Q: What does r2SCAN+rVV10 shifted to the HSE06 gap give for C18H20O (space group P-1)?
A: The onset of direct absorption at 1 per μm is 3.97 eV, the calculated onset above band gap is 0.08 eV, the onset of direct absorption at 10 per μm is 4.34 eV, the direct absorption at 589 nm is 0.00 per μm and the efficiency of an ideal solar cell 0.5 μm thick by direct absorption is 0.0 %.

Q: What does r2SCAN+U shifted to the HSE06 gap give for hexagonal cesium manganese trifluoride (space group P6_3/mmc)?
A: The onset of direct absorption at 1 per μm is 6.66 eV, the calculated onset above band gap is 0.97 eV, the onset of direct absorption at 10 per μm is 7.64 eV, the direct absorption at 589 nm is 0.00 per μm and the efficiency of an ideal solar cell 0.5 μm thick by direct absorption is 0.0 %.

Task: estimate the r2SCAN+U shifted to the HSE06 gap result for BaV2F8 (space group C2/m).
Answer: onset of direct absorption at 1 per μm 3.68 eV, calculated onset above band gap 0.08 eV, onset of direct absorption at 10 per μm 6.44 eV, direct absorption at 589 nm 0.00 per μm and efficiency of an ideal solar cell 0.5 μm thick by direct absorption 0.6 %

Q: What does r2SCAN shifted to the HSE06 gap give for Tl2Ti4O9 (space group C2/m)?
A: The onset of direct absorption at 1 per μm is 4.22 eV, the calculated onset above band gap is 0.27 eV, the onset of direct absorption at 10 per μm is 4.46 eV, the direct absorption at 589 nm is 0.00 per μm and the efficiency of an ideal solar cell 0.5 μm thick by direct absorption is 0.0 %.

Q: What does r2SCAN+rVV10 shifted to the HSE06 gap give for MgAl2Se2S2 (space group R-3m)?
A: The onset of direct absorption at 1 per μm is 3.77 eV, the calculated onset above band gap is 0.48 eV, the onset of direct absorption at 10 per μm is 4.70 eV, the direct absorption at 589 nm is 0.00 per μm and the efficiency of an ideal solar cell 0.5 μm thick by direct absorption is 0.9 %.

Q: What does r2SCAN shifted to the HSE06 gap give for RaPbSi2O6 (space group Cmcm)?
A: The onset of direct absorption at 1 per μm is 5.80 eV, the calculated onset above band gap is 0.73 eV, the onset of direct absorption at 10 per μm is 5.92 eV, the direct absorption at 589 nm is 0.00 per μm and the efficiency of an ideal solar cell 0.5 μm thick by direct absorption is 0.0 %.

Q: What does r2SCAN+rVV10 shifted to the HSE06 gap give for C6H11BrN2O (space group P-1)?
A: The onset of direct absorption at 1 per μm is 3.93 eV, the calculated onset above band gap is 0.08 eV, the onset of direct absorption at 10 per μm is 3.99 eV, the direct absorption at 589 nm is 0.00 per μm and the efficiency of an ideal solar cell 0.5 μm thick by direct absorption is 0.1 %.

Q: What does r2SCAN shifted to the HSE06 gap give for MgGa2S4 (magnesium thiogallate) (space group C2/c)?
A: The onset of direct absorption at 1 per μm is 3.45 eV, the calculated onset above band gap is 0.24 eV, the onset of direct absorption at 10 per μm is 4.19 eV, the direct absorption at 589 nm is 0.00 per μm and the efficiency of an ideal solar cell 0.5 μm thick by direct absorption is 1.7 %.

Task: estimate the r2SCAN shifted to the HSE06 gap result for Pb2O(SO4) (space group C2/m).
Answer: onset of direct absorption at 1 per μm 4.58 eV, calculated onset above band gap 0.28 eV, onset of direct absorption at 10 per μm 5.38 eV, direct absorption at 589 nm 0.00 per μm and efficiency of an ideal solar cell 0.5 μm thick by direct absorption 0.0 %

Task: estimate the r2SCAN shifted to the HSE06 gap result for BiCd2O2(AsO4) (space group Cmc2_1).
Answer: onset of direct absorption at 1 per μm 3.93 eV, calculated onset above band gap 0.24 eV, onset of direct absorption at 10 per μm 4.89 eV, direct absorption at 589 nm 0.00 per μm and efficiency of an ideal solar cell 0.5 μm thick by direct absorption 0.1 %

Task: estimate the r2SCAN shifted to the HSE06 gap result for CaTaNbO6 (space group P-31c).
Answer: onset of direct absorption at 1 per μm 5.45 eV, calculated onset above band gap 0.05 eV, onset of direct absorption at 10 per μm 5.58 eV, direct absorption at 589 nm 0.00 per μm and efficiency of an ideal solar cell 0.5 μm thick by direct absorption 0.0 %

Task: estimate the r2SCAN shifted to the HSE06 gap result for CsY(SeO4)2 (space group P-3).
Answer: onset of direct absorption at 1 per μm 6.78 eV, calculated onset above band gap 0.50 eV, onset of direct absorption at 10 per μm 7.31 eV, direct absorption at 589 nm 0.00 per μm and efficiency of an ideal solar cell 0.5 μm thick by direct absorption 0.0 %

Task: estimate the r2SCAN shifted to the HSE06 gap result for Ca3Co2H12 (space group P-3m1).
Answer: onset of direct absorption at 1 per μm 4.62 eV, calculated onset above band gap 0.36 eV, onset of direct absorption at 10 per μm 5.78 eV, direct absorption at 589 nm 0.00 per μm and efficiency of an ideal solar cell 0.5 μm thick by direct absorption 0.0 %

Task: estimate the r2SCAN+rVV10 shifted to the HSE06 gap result for C17H13NO4 (space group P2_1).
Answer: onset of direct absorption at 1 per μm 3.59 eV, calculated onset above band gap 0.05 eV, onset of direct absorption at 10 per μm 3.59 eV, direct absorption at 589 nm 0.00 per μm and efficiency of an ideal solar cell 0.5 μm thick by direct absorption 0.9 %

Q: What does r2SCAN+rVV10 shifted to the HSE06 gap give for C7H3NO4Zn (space group Pna2_1)?
A: The onset of direct absorption at 1 per μm is 4.64 eV, the calculated onset above band gap is 0.00 eV, the onset of direct absorption at 10 per μm is 5.00 eV, the direct absorption at 589 nm is 0.00 per μm and the efficiency of an ideal solar cell 0.5 μm thick by direct absorption is 0.0 %.

Task: estimate the r2SCAN shifted to the HSE06 gap result for K2UO3S (space group Immm).
Answer: onset of direct absorption at 1 per μm 3.12 eV, calculated onset above band gap 0.00 eV, onset of direct absorption at 10 per μm 3.25 eV, direct absorption at 589 nm 0.00 per μm and efficiency of an ideal solar cell 0.5 μm thick by direct absorption 3.3 %